{"formula": "HgIBr", "sg": "Cmc21", "case": "(011) surface", "xc": "r2SCAN+rVV10", "surface energy per unit area [J/m2]": 0.23}
{"formula": "aurous oxide in the cuprite structure", "xc": "r2SCAN", "cell volume per atom [Å3/atom]": 17.6}